Calculated properties

Compound  Space group  Case  Method  Remark  Result
4H-SiC  P63mc  C on Si's site next to a vacancy of Si, 4H polytype, charge -1, spin 3/2, on the hexagonal site of Si and the quasi-cubic site of Si, about Cs symmetry, nucleus: Si with 4 C at 1.84 to 1.93 Å, 3.52 Å from the atom with the most spin, mean of 2 alike  DD-PBE0 on HSE06 geometries  -  local spin population from Voronoi analysis 0.014 electrons
Si  -  Zn–Ge complex (ZnSi–GeSi), charge 0, spin 1, about Cs symmetry, nucleus: Si with 3 Si at 2.33 to 2.35 Å and 1 Zn at 2.44 Å, 3.92 Å from the atom with the most spin, mean of 2 alike  HSE06  the ground state is unsure  local spin population from Voronoi analysis 0.230 electrons; Ns↑ − Ns↓ in the atom's PAW sphere 0.010 electrons; p-projected spin magnetization within the atom's PAW sphere 0.094 electrons; Nd↑ − Nd↓ in the atom's PAW sphere 0.003 electrons
monoclinic HfO2  P21/c  F on O's site next to F on O's site, charge -1, spin 1/2, on the O site with 3 Hf at a mean 2.08 Å and the O site with 3 Hf at a mean 2.08 Å, about C1 symmetry, nucleus: Hf with 6 O at 2.03 to 2.34 Å, 3.08 Å from the atom with the most spin  HSE06  -  local spin population from Voronoi analysis 0.171 electrons; Ns↑ − Ns↓ in the atom's PAW sphere 0.001 electrons; p-projected spin magnetization within the atom's PAW sphere 0.003 electrons; Nd↑ − Nd↓ in the atom's PAW sphere 0.122 electrons
β-Si₃N₄  -  P–P complex (PSi–PSi), charge -1, spin 1/2, about C1 symmetry, nucleus: Si with 4 N at 1.72 to 1.74 Å, 2.59 Å from the atom with the most spin  PBEsol on HSE06 geometries  this charge is never the stable one  local spin population from Voronoi analysis 0.045 electrons